[r2SCAN] trigonal Sn₂NiF₆ (space group #147), spin polarisation off (remark: doubtful: it includes the strain energy of another functional's geometry): ΔE relative to the ferromagnetic (FM) start = 2088 meV per Ni atom
[vdW-DF2] monoclinic TaNi₇ (space group #12), spin polarisation off (remark: doubtful: it includes the strain energy of another functional's geometry): ΔE relative to the ferromagnetic (FM) start = 6.97 meV per Ni atom